Simulation summary

Within r2SCAN+rVV10, the etch step I(g) → I (on its neighbour Ge), with the surface's Ge-Ge parted (the first reaction of I• near the Ge-Ge back bond of (*Ge)GeI3; once the site has reacted with 2 HI) on Ge(111) with every top Ge atom bearing a single H (1.25 nm² slab cell) (remark: this method missed its lab check on barriers; a barrierless path may exist; another bond may react more easily; its electronic state is in doubt; semilocal DFT tends to lower or remove radicals' barriers) is found to have a ΔE‡ relative to the adsorbed state of 0.13 eV and a transition-state energy relative to the final state, ETS − EFS of 0.66 eV. SiH3(NMe2) adsorbed on bare Si(111), with adatoms and rest atoms (2×2) (coverage 0.65 per nm², reacted: split into SiH3 (on Si) and C2H6N (on Si), 1 Si-N bond opened) was studied in ωB97M-V//r2SCAN+rVV10 (remark: the same calculation in r2SCAN+rVV10 missed its lab check; other products may be lower), where its reactive adsorption energy from the gas (negative if exothermic) equals -2.27 eV. Al(CH3CH(CH2)CH3)3* → Al(CH3CH(CH2)CH3)2* + CH3CH(CH2)CH3* at the Al-terminated NiAl (100) surface was studied in optB88-vdW//rev-vdW-DF2 (remark: this method puts whole depositions too far uphill), where its surface reaction energy ΔE, each adsorbate in its own cell equals -0.91 eV. C on O's site with added H near the interface of amorphous Al2O3 on β-Ga2O3(-201) (0.8 Å from interface 1 on the β-Ga2O3 side) was studied in HSE06 (remark: one site in one model; the passivant doesn't stay bonded at the defect; the defect moves or rebonds away from this site; includes a wider rearrangement of the stack; an unsure charge correction; this method missed its lab check), where its ε(+7/+5) above the β-Ga2O3 valence band maximum equals 2.46 eV. An ordered monolayer of the alcohol C10H5F17O (R-OH → RO* + H*, R = 1H,1H,2H,2H-perfluorodecyl, H* on a surface anion) on clean hexagonal La2O3(0001) (3.74 molecules/nm², 2 per cell) was studied in rev-vdW-DF2 (remark: this kind of calculation missed its lab check; such changes were mostly too negative; includes a rearrangement of the surface), where its coating-induced vacuum level shift without band bending equals 0.58 eV. Within LDA, wurtzite ZnO co-doped with Li (16.7% of cation sites) and Ga (16.7% of cation sites) (relaxed lattice parameters and positions (zero stress), one Zn32Li8Ga8O48 SQS, no configurational averaging) (remark: not checked against measurements) is found to have an ε⊥(0) relative to c at fixed strain of 9.26 and a static relative permittivity εr along c at constant strain of 9.94. The reaction B-O + HBr → B-Br + H-O of one molecule with one B-O bond in borophosphosilicate glass with a 3:2:14 molar ratio of boron to phosphorus to silicon (model composition Si28B6P4O75) (one site chosen for a low-lying TS, bond length 1.37 Å, attacked B neighbors: 3 O, leaving O neighbors: 1 B + 1 Si, B–O–Si angle: 118°) was studied in r2SCAN+rVV10 (remark: the glass is a bond-switching model; the attacked bond doesn't fully break), where its theoretical Eg (Γ point, TS) equals 4.55 eV and its theoretical HOMO–LUMO gap of the product cell at Γ equals 4.68 eV. A C atom (in C3H9Si; bonded to 3 H and Si, and to Cu of the surface) of reacted SiMe3Cl (split into C3H9Si (on Cu and O) and Cl (on Cu)) on clean (111)-oriented Cu2O surface (at a coverage of 0.81/nm²) was studied in r2SCAN ΔSCF on r2SCAN+rVV10 geometries (remark: its lab check passed, but had no case like this; another termination may be more stable; the surface is metastable, as it has a lower form; includes a rearrangement of the slab; other products may be lower), where its C 1s core-level binding energy (CLBE, from the surface's pre-adsorption vacuum level, aligned to one measured peak) equals 289.70 eV. Within r2SCAN, an O atom (bonded to 3 Ga; 3.40 Å from the defect) at an O vacancy (charge +2; the missing O was bonded to 3 Ga; nearest metals Ga at 1.6 Å, Ga at 2.0 Å, Ga at 2.1 Å, Ga at 3.6 Å and Ga at 3.6 Å) in amorphous-phase Ga2O3 (remark: such values missed their lab check; a learned potential made the glass; includes a lasting rearrangement of the glass) is found to have an oxygen-17 quadrupolar coupling C_Q of 4.67 MHz and a η (EFG) of 0.89. A S_O-Sr_Hf pair in monoclinic hafnium(IV) oxide in P21/c, No. 14 (charge 0, on the O site with 3 Hf at 2.04 to 2.14 Å, atom: O with 2 Hf at 1.99 to 2.02 Å and 1 Sr at 2.48 Å, 2.5 Å from the defect) was studied in HSE06 ΔSCF on r2SCAN geometries (remark: such values missed their lab check), where its O 1s binding energy shift with respect to the corresponding site in the pristine bulk equals -0.76 eV and its O 1s core-level binding energy shift relative to the average over O sites in the perfect crystal equals -1.02 eV. Within HSE06, a Si atom (bonded to 3 Si at 2.31 to 2.44 Å; 2.3 Å from the defect's centre; 0.8 Å into the Si from the interface) at interstitial H (charge 0; spin moment 1 μB; 0.1 Å into the Si from the interface) in a stack of Si(001) with an overlayer of SiO2 (model 2) (remark: one small model of the interface) is found to have an IAO atomic charge of silicon in the electronic ground state of -0.12 e. Within r2SCAN+rVV10, initially bare diamond(100), with symmetric dimers (2×1), after adsorbing 7.9 HCl per nm² (1.01 nm² slab cell) (remark: from a provisional projection; r2SCAN+rVV10's magnetism here may be an artefact) is found to have a mean Cl-C ICOHP for added Cl bonded to 1 C of -8.17 eV and an average Cl–C ICOBI of added Cl atoms coordinated to 1 C of 0.96. N vacancy close to the GaN(1-100)/SiO2 interface (GaN side of interface 1, d = 0.5 Å) was studied in HISS (remark: one site in one model; the defect moves or rebonds away from this site; includes a wider rearrangement of the stack; the same calculation in HSE06 missed its lab check), where its Et − Ev (+3/+1), GaN equals 2.12 eV. A Ni-for-Dy substitution in bixbyite dysprosium oxide (8a site, CN = 6 (O), d_avg = 2.28 Å) was studied in r2SCAN (remark: this charge state isn't settled), where its net atomic charge of Ni from Bader analysis, defect charge state +3 equals 1.53 e. Within HSE06, a F_O-Mg_Si pair in α-quartz silicon(IV) oxide (most stable geometry for each charge state) (remark: the supercell may bias an open shell's anisotropy; not checked against measurements) is found to have a slope of the defect formation energy versus biaxial strain in the (001) plane (tensile positive) for charge state 0 of -55 meV/%, a dE_f/dε for uniaxial stress ∥ [100] (ε > 0 in tension, q = 0, min. over orientations) of -39 meV/% and a rate of change of the formation energy with uniaxial-stress tensile strain along [100], q = 0, highest value over orientations of -4 meV/%. A Zn atom (bonded to 3 O; to 4 O without the defect; 2.71 Å from the defect) at an O vacancy holding one H (charge +1; as H on metal; the missing O was bonded to 4 Zn; nearest metals Zn at 1.8 Å, Zn at 2.1 Å, Zn at 2.7 Å, Zn at 2.8 Å and Ga at 3.5 Å) in amorphous indium gallium zinc oxide with an atomic ratio of In:Ga:Zn = 1:3:6 was studied in LAK on r2SCAN geometries (remark: such values missed their lab check; a learned potential made the glass), where its C_Q(⁶⁷Zn) equals 51.0 MHz.